First-principles data

Tl$_{2}$AgCrS$_{4}$ (space group C2/c, No. 15) was studied in r2SCAN+rVV10, where its band centre from the Fermi level (filled shells, Cr 3d) equals -3.01 eV, its electrons per atom (filled shells, S 3p) equals 4.5 and its band centre from the Fermi level (filled shells, S 3p) equals -2.96 eV.